Calculated properties

| Formula | Symmetry | Case | measured | Theory | Remark | Result |
|---|---|---|---|---|---|---|
| CoRhMnSi | F-43m | (110) slab, 6.1 Å film | - | PBEsol+DMFT | - | maximum long-time d-shell magnetic moment in the paramagnetic phase 3.884 μ_B; largest instantaneous d-electron local moment 3.986 μ_B |
| MoPd5 | - | (10-10) film, about 8 Å thick ({11-20} on the underlying hexagonal axes) | - | WC | - | near-Fermi-level density of states (DOS, window half-width ≈ 0.2 eV) 1.010 states/eV per atom |
| SnAlAgSe4 | I-4 | P atom occupying a Se lattice site, 1 in 20 | undoped SnAlAgSe4 (tetragonal): band gap = 1.85 eV | HSE06 | - | calculated largest gap near EF 1.422 eV; calculated HOMO-LUMO gap 1.422 eV; cell spin magnetic moment 1 μ_B; maximum site-projected spin moment 0.457 μ_B |
| Tl2ReCl2Br4 | C2/m | - | - | HSE06 | not the ground state | average volume per atom 31.4 Å³/atom |
| beta-MoGe2 | - | Pb atom occupying a Mo lattice site, 1 in 9 | - | HSE12 | - | near-Fermi-level density of states (DOS, window half-width ≈ 0.4 eV) 0.227 states/eV per atom |
| AlFe3 | Fm-3m | Co atom occupying an Al lattice site, 1 in 8 | - | EV93 | - | near-Fermi-level density of states (DOS, window half-width ≈ 0.4 eV) 0.828 states/eV per atom; spin polarisation of the electronic states near the Fermi level -39.72 %; cell spin magnetic moment 52.18 μ_B; maximum site-projected spin moment 2.388 μ_B |
| ordered HfTe1.5Se2.5 | Pm | - | - | HSE06 | - | calculated VBM–CBM gap 0.00 eV |
| YSiTe3 | P-31m | freestanding sheet, 3 layers | - | HISS | - | ionization energy 6.44 eV |